First-principles data

SrAsH in R3m, +0.75% biaxial strain in the (0001) plane; HSE06; calculated Eg (direct): 2.430 eV; hole effective mass (harmonic mean over directions): 0.273 m_e; median of the optical transition energies: 5.300 eV; strain energy: 0.517 meV/atom; average in-plane stress (tensile positive): 0.545 GPa
FeMnPtAu₅ in Pmm2; PBEsol+DMFT; maximum PM-phase persistent d-shell moment: 4.040 μ_B; maximum short-time (τ = 0) d-shell moment: 4.120 μ_B
ScHfCoZn in P4mm; PBEsol; DOS within ~0.2 eV of EF: 0.811 states/eV per atom; ⟨vF⟩: 3.076 10⁵ m/s; spin polarization P close to the Fermi level: -9.08 %; largest local spin magnetic moment μ_spin: 0.320 μ_B
PbSiGe2 in Pmm2, +1.5% biaxial strain in the (001) plane; LDA; DOS within ~0.2 eV of EF: 0.135 states/eV per atom